{"compound": "CuAlSeS", "space_group": "I212121", "system": "(101) surface", "method": "DFT (r2SCAN)", "surface energy [J/m²]": 0.51}
{"compound": "tetragonal La16SbSi11(121)", "space_group": "P-4, #81", "method": "DFT (r2SCAN)", "surface energy [J/m²]": 0.96}
{"compound": "Ga2TeSe2", "space_group": "Cc", "system": "(13-3) surface", "method": "r2SCAN+rVV10", "surface energy [J/m²]": 0.52}
{"compound": "Ti9C2O4", "space_group": "P-3c1", "system": "(0001) surface", "method": "DFT (r2SCAN)", "surface energy [J/m²]": 2.10}
{"compound": "orthorhombic CuHf4N2(023)", "space_group": "Cmcm, #63", "method": "DFT (r2SCAN)", "surface energy [J/m²]": 2.20}
{"compound": "orthorhombic dibarium silicate(021)", "space_group": "Pnma, #62", "method": "DFT (r2SCAN)", "surface energy [J/m²]": 0.60}
{"compound": "CsCl-type MgRh(210)", "method": "DFT (r2SCAN)", "surface energy [J/m²]": 1.86}
{"compound": "tetragonal Al2MgN4Si(110)", "space_group": "I-42m, #121", "method": "r2SCAN+rVV10", "surface energy [J/m²]": 2.57}
{"compound": "Mn2Fe3Ge", "space_group": "P63/mmc", "system": "(10-10) surface", "method": "DFT (r2SCAN)", "surface energy [J/m²]": 1.73}
{"compound": "monoclinic IrNiO4(010)", "space_group": "P2/c, #13", "method": "DFT (r2SCAN)", "surface energy [J/m²]": 1.14}
{"compound": "orthorhombic Ge3KTe4(221)", "space_group": "Cmmm, #65", "method": "r2SCAN+rVV10", "remark": "perhaps lowered by a distortion", "surface energy [J/m²]": 0.18}
{"compound": "TiCu2P", "space_group": "I41/amd", "system": "(110) surface", "method": "DFT (r2SCAN)", "surface energy [J/m²]": 1.49}
{"compound": "orthorhombic Ag2CaTe2(001)", "space_group": "Pnma, #62", "method": "r2SCAN+rVV10", "surface energy [J/m²]": 0.53}
{"compound": "orthorhombic NiTe2V(010)", "space_group": "Pmna, #53", "method": "r2SCAN+rVV10", "surface energy [J/m²]": 0.19}
{"compound": "hexagonal LiPd(11-22)", "space_group": "P-6m2, #187", "method": "DFT (r2SCAN)", "surface energy [J/m²]": 1.26}
{"compound": "orthorhombic Cu4Ge4Sr3(011)", "space_group": "Immm, #71", "method": "r2SCAN+rVV10", "surface energy [J/m²]": 1.13}
{"compound": "rhombohedral Al4GaSb5(11-23)", "space_group": "R3m, #160", "method": "r2SCAN+rVV10", "surface energy [J/m²]": 0.84}
{"compound": "orthorhombic Ca2SiZn5(100)", "space_group": "Cmcm, #63", "method": "DFT (r2SCAN)", "surface energy [J/m²]": 1.08}
{"compound": "tetragonal SbScZr2(101)", "space_group": "I-4, #82", "method": "DFT (r2SCAN)", "surface energy [J/m²]": 1.38}
{"compound": "orthorhombic BO6Sc3(221)", "space_group": "Cmc2_1, #36", "method": "r2SCAN+rVV10", "surface energy [J/m²]": 1.45}
{"compound": "orthorhombic CuO2Rb(110)", "space_group": "Cmcm, #63", "method": "DFT (r2SCAN)", "surface energy [J/m²]": 0.21}
{"compound": "hexagonal Ir3Mn(11-20)", "space_group": "P6_3/mmc, #194", "method": "DFT (r2SCAN)", "surface energy [J/m²]": 2.66}
{"compound": "hexagonal titanium(III) phosphide(10-11)", "space_group": "P6_3/mmc, #194", "method": "DFT (r2SCAN)", "surface energy [J/m²]": 1.61}
{"compound": "cubic LiPdPt6(111)", "space_group": "Fm-3m, #225", "method": "DFT (r2SCAN)", "surface energy [J/m²]": 1.64}